formula & space group & system & method & remark & result \\
\hline
α-BeO & - & Pd$_{\mathrm{Be}}$ center & DD-RSH-CAM & this charge state isn't settled & nearest-neighbor Pd-O distance (charge state 0) 2.01 Å; off-center distance of the Pd dopant, charge state 0 0.16 Å; nearest-neighbor Pd-O distance (charge state -1) 2.04 Å; off-center distance of the Pd dopant, charge state -1 0.04 Å; nearest-neighbor Pd-O distance (charge state -2) 2.08 Å; off-center distance of the Pd dopant, charge state -2 0.16 Å \\
ordered Hf$_{0.5}$Zr$_{0.5}$O$_2$ & P-1 & Pd$_{\mathrm{Hf}}$ center, chemically ordered alloy & HSE06 hybrid DFT & - & nearest-neighbor Pd-O distance (charge state -3) 2.07 Å; off-center distance of the Pd dopant, charge state -3 0.76 Å; nearest-neighbor Pd-O distance (charge state -4) 1.95 Å; off-center distance of the Pd dopant, charge state -4 1.26 Å \\